Calculated properties

clean rutile TiO2(110), ordered monolayer of the carboxylic acid C8H8O2 (R-COOH → RCOO* + H*, R = benzyl, H* on a surface anion) by rev-vdW-DF2 (remark: this kind of calculation missed its lab check; sensitive to the slab's thickness; at one density or more, not every molecule is bonded to the surface; at one density or more, protons moved, so the layer isn't quite the equation's product) -> optimal packing density among 2.61, 3.49 and 5.23 (lowest energy per molecule) 2.61 molecules/nm²
amorphous In-Zn oxide (In:Zn = 1:2), 12 O atoms (those within 4 Å of the defect) at an O vacancy (charge +2; the missing O was bonded to 2 In and 2 Zn; nearest metals In at 2.4 Å, In at 2.4 Å, Zn at 2.5 Å, Zn at 2.5 Å and Zn at 2.8 Å) by DFT (r2SCAN) (remark: not checked against measurements; a learned potential made the glass; includes a lasting rearrangement of the glass; without the cell's charged background, about 0.2 eV higher per unit of positive charge) -> average initial-state O 1s core-level binding energy shift relative to the same atoms in the defect-free structure 0.12 eV
CH3OH(ads) → CH3O(ads) + H(ads) on acetylacetonate-covered Mo(321) (1.8 ligands/nm²), 1.67 nm² cell, acac: acetylacetonate by rev-vdW-DF2 (remark: this method missed its lab check on clean surfaces' barriers; the layer has a lower arrangement that the search missed; the clean surface's cell may differ in width) -> ΔETS relative to the clean surface (gas-phase reference for both) -0.01 eV
reaction CH3OH* → CH3* + OH* on Ir(211) precovered with 1.6 (Cp) per nm², lateral cell area: 1.82 nm² by RPBE//rev-vdW-DF2 (remark: the clean surface's cell may differ in width) -> ΔETS relative to the clean surface (gas-phase reference for both) 0.17 eV
β-Si3N4(0001) surface terminated with 6.0 NH2 and 6.0 NH per nm², band of the twist of SiH2 bonded to I and N (mixed with the bend of NH bonded to two Si; one mode per cell) at the reacting site after the step N-H* + SiH2I2 → N-SiH2I* + HI, A_cell = 1.5 nm² by r²SCAN+rVV10 (remark: such values missed their lab check in r2SCAN+rVV10; the product may have lower forms) -> harmonic vibrational frequency 811 1/cm
reaction Rh(MeCp)(chd)* → Rh(chd)* + (MeCp)* on Rh(211) precovered with 7.9 NH per nm², 1.78 nm² cell, chd: 1,3-cyclohexadiene by r²SCAN+rVV10//rev-vdW-DF2 (remark: the same calculation in rev-vdW-DF2 missed its lab check on clean surfaces' barriers; getting through the layer probably has a higher barrier; the slab's lower magnetic state isn't used) -> intrinsic activation energy of the surface step, from the adsorbed reactant 0.52 eV, transition-state level on the energy profile, with the gas-phase reactant as zero -0.72 eV
bare α-Al2O3(0001), etch step Br2(g) → Br (on 1 Al) + Br (on 1 O), with the surface's O-Al formed (Br2 breaking its Br-Br bond), 1.37 nm² cell by transition-state theory on RPBE//r²SCAN+rVV10 (remark: not checked against measurements) -> common logarithm of the rate in s⁻¹ per empty site for crossing the barrier from the gas at 1 Torr and 600 °C -0.3, log10 k (k in s⁻¹, reaction from the adsorbed state, 25 °C) 1.9, log10 k (k in s⁻¹, reaction from the adsorbed state, 250 °C) 6.4, log10 k (k in s⁻¹, reaction from the adsorbed state, 600 °C) 8.8
[Hf(C4H3O5)(OH)3]2− in water, distorted octahedral, singlet, ligand bound by 1 alcohol O and 2 carboxyl O; ligand, in any protonation state: L-malate by B3LYP-D4/C-PCM with no outer waters -> highest harmonic frequency 3849 1/cm
Cl-covered monoclinic HfO2(-111), 9.2 Cl atoms/nm², ligand transfer Cl* + Ga(CH3)3 → CH3* + GaCl(CH3)2, which hands CH3 to a top Hf atom (originally bonded to 4 O and 3 Cl), A = 1.31 nm² per surface cell by RPBE//r²SCAN+rVV10 (remark: not checked against measurements; a far lower form of the product probably exists; includes the strain of a crowded layer) -> reaction energy at infinite separation of both reactants and products 0.52 eV, final-state energy before desorption, relative to the separated reactants 0.65 eV, desorption energy of the volatile product -0.13 eV
4H-SiC [P6_3mc, hexagonal], (N_C–Be_Si) defect complex, 4H polytype, charge 0, spin 1/2, on the hexagonal site of C and the hexagonal site of Si, about Cs symmetry, nucleus: Si with 4 C at 1.86 to 1.91 Å, 1.86 Å from the atom with the most spin, mean of 2 alike by DD-PBE0 on HSE06 geometries (remark: the isotropic part lacks core polarization) -> isotropic ²⁹Si hyperfine parameter A_iso 22.3 MHz, anisotropic ²⁹Si hyperfine constant b (A∥ = a + 2b) -1.21 MHz
amorphous Ta2O5, reaction Ta-O + H2S → Ta-SH + H-O of one molecule with one Ta-O bond, at one 1.94 Å bond picked for a low product, with the attacked Ta bonded to 6 O, and the leaving O to 2 Ta at an angle of 133° to the bond by rev-vdW-DF2 on r²SCAN+rVV10 geometries (remark: barely checked against measurements; a learned potential made the glass; other bonds change too; probably about 0.2 eV too low, to judge by coupled cluster on molecules; the search is unsure in glasses with a metal; includes the molecule's move from another atom, where it may react more easily; the attacked bond doesn't fully break; a higher saddle may lie on the way) -> activation energy relative to the molecule's lowest-energy state next to the bond 3.30 eV
C [Fd-3m, cubic], Zn_i center, in the q = +2 charge state by HSE06 (partly with r²SCAN force constants) + T-matrix (remark: not checked against measurements; from a small supercell, whose images affect the defect strongly) -> frequency of the lowest phonon-scattering resonance, sharp or broad, determined from scattering phase shifts 5.0 THz
free-standing (010) slab of monoclinic (P21/c) ZrO2 with 6 cation layers, double-sided H2O adsorption, 2 per side per 27 Å² cell by PBEsol on r²SCAN+rVV10 geometries (remark: not checked against measurements; sensitive to the arrangement of H) -> magnitude of the vacuum-level step across the film 0.00 eV
AlAs [F-43m, cubic], tensile axis [100], superimposed isotropic tension held at 2 GPa, remaining stresses relaxed, with the hydrostatically expanded crystal as the stress and strain reference by DFT (PBEsol) -> true stress σ at a tensile strain of 30% 20.6 GPa, true stress σ at a tensile strain of 32.5% 20.8 GPa, true stress σ at a tensile strain of 35% 20.4 GPa, true stress σ at a tensile strain of 37.5% 18.9 GPa
the reaction HCHO* → CH2* + O* on Ru(0001) precovered with 2.9 PF3 per nm², 1.02 nm² cell by rev-vdW-DF2 (remark: this method missed its lab check on clean surfaces' barriers) -> intrinsic activation energy of the surface step, from the adsorbed reactant 0.87 eV, activation energy of the reverse reaction from the separately adsorbed products 1.92 eV, ΔETS relative to the clean surface (gas-phase reference for both) 0.00 eV
amorphous oxide with a metal composition of In:Ga:Zn = 2:1:2, Zn atom (bonded to 3 O and 1 H; to 4 O without the defect; 1.71 Å from the defect) at an O vacancy with one H 2.3 Å away (charge -1; as H on metal; the missing O was bonded to 2 In and 1 Zn; the metals nearest to the vacant site are In at 1.6 Å, In at 1.8 Å, Zn at 2.3 Å, Zn at 2.8 Å and Zn at 3.3 Å) by DFT (r2SCAN) (remark: not checked against measurements; a learned potential made the glass; metals trap two of the electrons, and in HSE06 such forms are almost never as stable as charge +1; without the cell's charged background, about 0.2 eV higher per unit of positive charge; with the core hole its sign may differ) -> Zn 1s XPS binding energy shift (initial-state approximation) referenced to the mean of all Zn sites in the defect-free film 0.68 eV, Zn 1s binding energy shift in the initial-state approximation, relative to the same atom without the defect 0.75 eV
vanadium and nitrogen co-doped monoclinic ZrO2 (P21/c) with cation-site and anion-site dopant fractions of 3.12% and 1.56% respectively, fully relaxed, single Zr31VO63N SQS by DFT (r2SCAN) (remark: not checked against measurements) -> ΔE relative to the polar Pca2_1 phase -48.3 meV per formula unit
Ge [P6_3/mmc, hexagonal], hexagonal-diamond structure, in tension along [10-10], other stresses relaxed by DFT (r2SCAN) (remark: on a coarse k-mesh that may miss the band edges) -> energy gap Eg at the strain of maximum r2SCAN stress 0.00 eV
SiO2(101) (α-cristobalite, 4.9 single silanols/nm²), band of the bend of OH bonded to Si (mixed with the Si-O stretch of OH bonded to Si; motion of the slab's own bonds; 2 modes per cell) at the reacting site before the step O-H* + MoCl5 → O-MoCl4* + HCl, A_cell = 1.6 nm² by r²SCAN+rVV10 (remark: such values missed their lab check in r2SCAN+rVV10) -> harmonic vibrational frequency (intensity-weighted average) 984 1/cm
reaction of [Zr(OH)2(H2O)6]²⁺ with C2H5NO2 in water to give [Zr(C2H4NO2)(OH)(H2O)4]²⁺ and 3 H2O, ligand, in any protonation state: acetohydroxamate by PBE0-D3(BJ)/SMD//B3LYP-D4 with no outer waters (remark: not checked against measurements, and ωB97M-V/SMD's mean absolute error on binding constants is 9.3 log units) -> logarithmic equilibrium constant log K at 25 °C 13.8
OsAl [Pm-3m, cubic], freestanding (100) thin film (t = 1.95 nm), 13 atomic planes thick, aluminum outermost on each side by RPBE on rescaled r²SCAN geometries (remark: this method missed its lab check on elements' work functions) -> work function 3.02 eV
gas-phase addition of BCl3 to Nb((CH3)3CN)(N(CH3)2)3 giving Nb(BCl2NC(CH3)3)(N(CH3)2)3Cl by PW6B95-D3(BJ)//ωB97X-D3(BJ) (remark: not checked against measurements) -> enthalpy change at 298 K from the separated reactants to the singlet activated complex of step 2 of 2 -104.8 kJ mol⁻¹
a 2-atom Ru cluster on θ-TaN(0001), with a full layer of NH in the places of the next N, lowest form found, unreacted with the surface by DFT (PBEsol) (remark: the same calculation in r2SCAN+rVV10 missed its lab check; the intact adatom is only metastable; rests on an intact structure that is metastable against reacting with the surface; an idealized termination) -> energy gain per atom on clustering of isolated adatoms (positive if clustering is favorable) 0.17 eV, energy to remove one atom from the cluster as an isolated adatom 0.34 eV
gaseous SiHF2Br, name: bromodifluorosilane by binary-encounter-Bethe (BEB) theory on G0W0 levels//ωB97X-D3(BJ) (remark: not checked against measurements) -> electron-impact TICS at 12 eV 0.0326 Å², electron-impact TICS at 15 eV 0.812 Å², electron-impact TICS at 20 eV 2.53 Å², electron-impact TICS at 30 eV 5.41 Å², electron-impact TICS at 50 eV 7.95 Å², electron-impact TICS at 70 eV 8.66 Å²
amorphous oxide with a metal composition of In:Ga:Zn = 1:1:4, Zn atom (bonded to 4 O; 3.17 Å from the defect) at an O vacancy with one H 2.9 Å away (charge -1; as H on metal; the missing O was bonded to 4 Zn; the metals nearest to the vacant site are Zn at 1.1 Å, Zn at 1.6 Å, Zn at 2.2 Å, Zn at 3.2 Å and Zn at 3.3 Å) by HSE06 on r²SCAN geometries (remark: such values missed their lab check; a learned potential made the glass; metals trap two of the electrons, and in HSE06 such forms are almost never as stable as charge +1; includes a lasting rearrangement of the glass) -> ⁶⁷Zn quadrupolar coupling constant C_Q 36.1 MHz
clean (110)-oriented In0.5Ga0.5As surface, surface Ga atom (bonded to 3 As, and to Cl of the adsorbate; 0.7 Å below the adsorbate-free surface's top heavy atom) beside intact adsorbed Cl2, surface concentration Γ = 0.69 nm⁻² by r²SCAN ΔSCF on r²SCAN+rVV10 geometries (remark: its lab check passed, but had no case like this; the alloy is an ordered stand-in; at best metastable, as a reacted form is lower) -> Ga 2p3/2 binding energy shift relative to the substrate peak 0.26 eV, initial-state component of the Ga 2p3/2 binding energy shift with respect to the substrate line 0.09 eV, core-hole screening contribution to the Ga 2p3/2 BE shift relative to the substrate signal 0.17 eV
TiSi2 [Fddd, orthorhombic], Ru randomly substituted for Ti, defect-to-lattice-site ratio 2.9:100, corresponding to 9% of the titanium positions by DFT (PBEsol) -> minimum Ru–Ru nearest-neighbor distance 3.19 Å, shortest Ru–Ti distance 3.15 Å, shortest Ru–Si distance 2.48 Å, minimum Ti–Ti nearest-neighbor distance 3.13 Å, shortest Ti–Si distance 2.49 Å, minimum Si–Si nearest-neighbor distance 2.46 Å
c-In2O3, Mo_In center, charge +1, spin 1, on the In site with 6 O at a mean 2.19 Å, about C2 symmetry, nucleus: In with 6 O at 2.17 to 2.26 Å, 3.82 Å from the atom with the most spin, mean of 2 alike by DD-PBE0 on HSE06 geometries (remark: the isotropic part lacks core polarization) -> isotropic part of the ¹¹⁵In hyperfine interaction 16.5 MHz, ¹¹⁵In anisotropic HF coupling A_aniso (A∥ = A_iso + 2A_aniso) 0.72 MHz
clean (111) surface of nickel, etch step CH3F(g) → CH3 (on 3 Ni) + F (on 3 Ni) (CH3F breaking its C-F bond), A = 0.83 nm² per surface cell by transition-state theory on r²SCAN+rVV10 (remark: not checked against measurements) -> log10 of the pseudo-first-order rate constant in s⁻¹ per free site, from the gas at 1 Torr and 25 °C -9.5, log10 of the pseudo-first-order rate constant in s⁻¹ per free site, from the gas at 1 Torr and 250 °C -3.8, log10 of the pseudo-first-order rate constant in s⁻¹ per free site, from the gas at 1 Torr and 600 °C -0.4, log10 of the surface reaction rate constant in s⁻¹ at 25 °C, from the adsorbed state -4.5, log10 of the surface reaction rate constant in s⁻¹ at 250 °C, from the adsorbed state 3.3, log10 of the surface reaction rate constant in s⁻¹ at 600 °C, from the adsorbed state 7.5
CH3CH(CH3)O* on Co(0001) by rev-vdW-DF2 (remark: this method missed its lab check) -> ΔEf (vs. CH4(g), H2O(g), H2(g)) 1.09 eV
Pd2Al3 [P-3m1, trigonal], freestanding (0001) thin film (t = 1.03 nm), 10 atomic layers thick, terminated on each side by Al 1.02 Å above the next Pd plane before relaxation, current in the [1-100] direction at 300 K by DFT (r2SCAN) (remark: not checked against measurements) -> ballistic conductance divided by width (Gb/W) 6.84 G₀/nm, specific ballistic conductance Gb/A 0.513 ×10¹⁵ S/m², ballistic G/A as a fraction of the bulk value 0.937, conductivity normalised by its bulk value at the same constant τ 0.992
Si, (Ge_Si–Au_Si) defect complex, spin-polarized, total moment 2 μB at charge state +1 and 3 μB at charge state 0 by DFT (r2SCAN) (remark: the spin is unsure; this method missed its lab check) -> trap level Et − Ev (0/+1) 0.12 eV, trap depth Ec − Et (0/+1) 0.66 eV